Simulation summary

According to RPBE//rev-vdW-DF2, the loss of one H atom from adsorbed HCOOH to the Rh(111) surface, leaving COOH* and H*, at a chlorine precoverage of 6.0 atoms per nm² (A = 1.01 nm²) (remark: the reactant is unbound in this method, so this means little) has a forward activation barrier from the adsorbed reactant of 0.68 eV. According to r2SCAN+rVV10, an extra S atom at an in-layer interstitial site of free-standing ML 2H-WS2 at 2% tensile biaxial strain (remark: the same atoms are lower as another defect; an unsure charge correction; such values missed their lab check) has a transition level ε(-2/0) measured from the VBM of 1.97 eV, a transition level ε(-2/0) measured down from the CBM of -0.50 eV and a defect level ε(0/-2) with respect to the vacuum level of -3.84 eV. At the transition-state theory on HSE06-D3(BJ)//r2SCAN+rVV10 level, the reaction RuO4 → RuO4* (in which the surface's Si-N bond parts) at a full inhibitor layer of benzenethiol (bound by PhSH + NH2* → C6H5S* + NH3; 3.4 per nm²), less one molecule per cell, on amorphous Si3N4 with 4.3 NH2 and 4.3 NH per nm² (1.16 nm² cell, gas at 10 Pa) (remark: not checked against measurements; a higher saddle may lie on the way; from a constrained structure, not a true saddle; its edge-sharing tetrahedra may be unusually reactive; one patch of a glass that a learned potential made; other bonds change too; the product can fall back, so it assumes a further step that takes 1 s; the slab has a lower form; with estimated vibrations) shows a log10 of the net rate per site in s⁻¹ at 150 °C, ignoring competing reactions of -18.7, a log10 of the net rate per site in s⁻¹ at 250 °C, ignoring competing reactions of -15.0 and a log10 of the net rate per site in s⁻¹ at 350 °C, ignoring competing reactions of -12.5. At the ωB97M(2) with measured sublimation enthalpies level, the reaction Ru(dmpd)2(g) + 14 (CH3)2NNH2(g) → Ru(s) + 14 CH3NCH2(g) + 14 HCN(g) + 25 H2(g) (dmpd: 2,4-dimethylpentadienyl) (remark: the same calculation in ωB97M-V missed its lab check) shows an enthalpy of reaction at 298 K of 19.26 eV. According to RPBE ΔSCF on r2SCAN+rVV10 geometries, a C atom (bonded to 3 H and Al; one of 2 alike) of intact adsorbed AlMe3 on (111)-oriented CoSi2 with a bare surface ending in the atomic planes Si, Co, Si (adsorption density 0.91 nm⁻²) (remark: not checked against measurements; at best metastable, as a reacted form is lower) has a C 1s CLS (reference: C bonded to 3 H and Al in TMAl gas, WF of the adsorbate-free surface added) of -1.48 eV. According to rev-vdW-DF2, the reaction star-C4* → CCC* + C* on Si-terminated IrSi(011) (axes b < a < c) (star-C4: three bare carbon atoms around a fourth) (remark: not checked against measurements) has an energy change of the surface reaction, each species adsorbed on its own of 0.44 eV. At the hybrid DFT (HSE06) level, W_Ga with added H near the a-SiO2/a-InGaZnO4 interface (depth in a-InGaZnO4 = 6.1 Å, relative to interface 1) (remark: one site in one model; the passivant doesn't stay bonded at the defect) shows a total spin moment in charge state +3 of 1 μB and a Hirshfeld spin on the main spin-bearing atom, W, q = +3 of 0.72 μB. According to r2SCAN+rVV10, a shorted capacitor of polar (Pca21) Hf0.5Zr0.5O2 (001) between NiO2-ended LaNiO3(001) electrodes (8 cation planes thick, ordered alloy, cubic perovskite LaNiO3 strained to fit the film, abrupt single-domain model, polarization counted from cubic fluorite) (remark: not checked against measurements; the electrode is strained by up to 6.2%; an electrode reconstructed; a band edge is near the Fermi level in r2SCAN+rVV10, so carriers may spill into the film) has an out-of-plane zero-field polarization of the structure at the film center, relative to cubic fluorite of 52.1 μC cm⁻² and an electric flux density D at mid-thickness of the film of 51.1 μC cm⁻². According to ωB97M-V//ωB97X-D3(BJ), the gas-phase dissociation ScCl3(NHMe2)⁻ → ScCl2(NHMe2)⁻ + Cl (remark: not checked against measurements; a ground state's spin is unsure; spin-contaminated) has a reaction energy for dissociation at 0 K of 5.71 eV. According to hybrid DFT (HSE06), the Σ53 (6-41)[11-2] symmetric tilt grain boundary in diamond-cubic Si (remark: not checked against measurements; may depend on the cell's size) has a work of separation of the interface of 2.90 J/m². At the TASK level, an O DB with three Hf back bonds near the amorphous HfO2/monolayer WS2 interface (depth in a-HfO2 = 1.5 Å, relative to interface 2) (remark: one site in one model; one charge is only metastable; the same calculation in HSE06 missed its lab check) shows a trap level E_t(0/-1) measured from E_V of the WS2 monolayer of -0.22 eV. At the ωB97M-V//r2SCAN+rVV10 level, hexafluorobutadiene adsorbed on hydroxylated α-Al2O3(0001), with 15.3 bridging OH per nm² (coverage 0.73 per nm², intact) (remark: not checked against measurements) shows an adsorption energy (negative if bound) of -0.67 eV. According to optB88-vdW//rev-vdW-DF2, the WO(CH3)F3 adsorbate on W(110) (remark: the same calculation in rev-vdW-DF2 missed its lab check; some starts fell apart, so it may be short-lived) has a formation energy referenced to solid W and gas-phase CH4, HF, H2O and H2 of -4.05 eV. According to r2SCAN + Boltzmann transport with a constant mean free path, IrBi2 (P21/c) (r²SCAN geometry, b < a < c setting) (remark: this method missed its lab check; without dispersion, so weakly bound layers or chains may lie too far apart; the bands' parts of the mean Hall coefficient nearly cancel, so unequal scattering could change even its sign; so anisotropic that a polycrystal's value can lie far from the mean) has a directionally averaged low-field Hall coefficient R_0 at T = 295 K of 19.6 ×10⁻¹⁰ m³/C. At the r2SCAN+rVV10 level, single Ir atom on suspended monolayer h-BN with a B monovacancy, 4% biaxial tension applied (remark: not checked against measurements; leaving the opening costs more) shows a through-plane migration barrier across the sheet from the landing site of 1.12 eV. At the LAK on r2SCAN geometries level, an O atom (bonded to 2 In and 2 Ga; 3.98 Å from the defect) at interstitial H (charge -1; as a hydroxyl; nearest metals In at 2.7 Å, In at 2.7 Å, In at 2.9 Å, In at 3.0 Å and Ga at 3.0 Å) in amorphous mixed oxide of indium, gallium and zinc in the atomic proportions 3:1:1 (remark: such values missed their lab check; a learned potential made the glass; metals trap two of the electrons, and in HSE06 such forms are almost never as stable as charge +1) shows a ¹⁷O C_Q of 2.77 MHz. At the r2SCAN+rVV10 level, a wurtzite-phase GaN(0001) layer between two tantalum (110) contacts held at the same potential (8 cation planes thick, bcc Ta strained to fit the film, single domain, at the interface that the polarization points toward) (remark: not checked against measurements; an interface reacted; the film reconstructed here) shows a film–electrode spacing, measured from the outermost cations to the first electrode plane of 2.65 Å, a buckling Δz of the first electrode plane of 0.71 Å, a Bader charge per unit area of the electrode half nearer the interface of 11.01 e/nm², an average Bader charge per N atom in the film's outermost N layer of -1.60 e and a greatest out-of-plane protrusion of the film's N atoms past its interfacial cation layer of 2.85 Å. According to hybrid DFT (HSE06), MoAl12 (Im-3) (cell and coordinates from the r²SCAN meta-GGA) has a ρλ at constant λ of 23.0 ×10⁻¹⁶ Ω m². At the rev-vdW-DF2 level, an AbbA BcA-stacked parallel HfS2-on-GaS heterobilayer (site letters run upward, cations lowercase and anions uppercase, layers constrained to equal in-plane lattice constants) (remark: not checked against measurements) shows a calculated E_g of 1.0 eV. According to transition-state theory on ωB97M-V//r2SCAN+rVV10, the reaction O-H* + Hf(NMe2)4 → O-Hf(NMe2)3* + HNMe2 (Hf(NMe2)4 = tetrakis(dimethylamido)hafnium) at a full inhibitor layer of dichlorodimethylsilane (bound by SiMe2Cl2 + H* → SiC2H6Cl* + HCl; 2.8 per nm²) on amorphous SiO2 with 4.1 OH/nm² (A = 1.45 nm², P = 10 Pa) (remark: not checked against measurements; one patch of a glass that a learned potential made; the slab has a lower form; with estimated vibrations) has a log10(k_des/s⁻¹) of the gaseous product at 250 °C of 12.3. At the DFT (r2SCAN) level, Al substituting for Si at the (211) twin boundary in C11b MoSi2 (most energetically favourable site, 1 impurity atom per 0.85 nm²) shows a minimum Al-Si distance from the solute of 2.55 Å, a minimum Al-Mo distance from the solute of 2.69 Å, a Bader charge on the Al solute atom of 1.85 e and a Voronoi cell volume of the Al solute of 15.5 Å3. According to ωB97M-V/SMD//B3LYP-D4, the third transition state in the aqueous cleavage of the Si-H bond of Si(OH)2F-H by F⁻ (3 further explicit waters, etchant at 1 mol/L, associative path; at this point: 2 H transfers) has a q_IAO(central Si) of 2.03 e and an IAO partial charge of the leaving hydrogen atom of -0.40 e. At the r2SCAN+rVV10 level, the reaction Si-O + H2 → Si-H + H-O of one molecule with one Si-O bond in borophosphosilicate glass with three B and two P to 14 Si (modelled as Si28B6P4O75) (at one 1.6 Å bond picked for a low transition state, with the attacked Si bonded to 4 O, and the leaving O to 2 Si at an angle of 149° to the bond, in the product) (remark: the glass is a bond-switching model) shows a Si–O distance (attacked atom to leaving atom) of 2.63 Å, a r(Si_attacked–H_mol) for the molecule's attacking atom of 1.44 Å, a distance between the attacking H of the molecule and the transferred H of 2.02 Å and a distance between the leaving O and the transferred H of 0.99 Å. According to r2SCAN on r2SCAN+rVV10 geometries, intact adsorbed EtOH on OH-terminated m-ZrO2(-111) (4.5 bridging OH nm⁻²) (adsorption density 0.75 nm⁻²) (remark: a bond of the surface opens) has an adsorbate-induced vacuum level shift relative to the adsorbate-free surface of -0.23 eV.